Calculated properties

- 4H-SiC in P6$_3$mc, germanium–carbon defect pair (Ge$_{Si}$–C$_{Si}$), 4H polytype, charge 0, on the Si site with 4 C at 1.89 to 1.90 Å and the Si site with 4 C at 1.88 to 1.89 Å: r2SCAN (remark: such values missed their lab check) initial-state ΔE$_B$(C 1s) w.r.t. perfect crystal (one atom at r = 3.1 Å from defect center, higher-valued of 2 site types at this r) 0.75 eV, initial-state Si 2p core-level binding energy shift relative to the pristine crystal for an atom 3.4 Å from the defect center 0.01 eV, initial-state C 1s core-level binding energy shift relative to the pristine crystal for an atom 3.9 Å from the defect center 0.13 eV, initial-state Si 2p BE shift vs. the perfect crystal (avg. of 3 atoms, 4.0 Å from defect center) 0.00 eV, initial-state Si 2p core-level binding energy shift relative to the pristine crystal for an atom 4.5 Å from the defect center -0.02 eV